DFT results

rev-vdW-DF2 predicts that CHF3 adsorbed on bare TiN(111), ending in Ti (coverage 1.08 per nm², intact) has a shortest bond length between an F atom of the adsorbate and an Ti atom of the surface of 2.44 Å.
rev-vdW-DF2 predicts that Si/Ti-terminated Ti5Si3(0001) with adsorbed SiH2F2 (remark: the program warned about an electronic state) has a closest F(ads)–Ti(surf) contact of 2.15 Å, a closest Si(ads)–Ti(surf) contact of 2.54 Å, a closest H(ads)–Ti(surf) contact of 1.85 Å, a longest fluorine-silicon bond length in the adsorbate of 1.73 Å and a silicon–hydrogen bond length in the adsorbate of 1.64 Å.